Simulation summary

[DFT-r2SCAN] SiC [P6_3mc, No. 186], Cr substituting for Si at an a-type threading edge dislocation (TED), polytype 4H, 1/3⟨11-20⟩(1-100) slip system, ξ = [0001], minimum-energy core among those found, linear defect density of 1 per 10.1 Å (remark: this method missed its lab check in Si; may not be converged with the cell's size; a better reconstructed core would probably bind less): dislocation binding energy for a Fermi level 0.69 eV above the valence band maximum, positive if attractive = 2.10 eV, dislocation binding energy for a Fermi level 1.38 eV above the valence band maximum, positive if attractive = 2.35 eV
[DFT-r2SCAN] GaAs [F-43m, No. 216], Cu interstitial at the Ga core of the vacancy-type Frank partial, Burgers vector b = 1/3⟨111⟩, dislocation line ∥ ⟨110⟩, stacking fault plane (111), most stable core found, defect spacing along the line 16.0 Å (remark: this method missed its lab check in Si; includes the potential of a charged line, which depends on the cell): dislocation binding energy for a Fermi level 0.09 eV above the valence band maximum, positive if attractive = 0.72 eV, dislocation binding energy for a Fermi level 0.85 eV above the valence band maximum, positive if attractive = 1.18 eV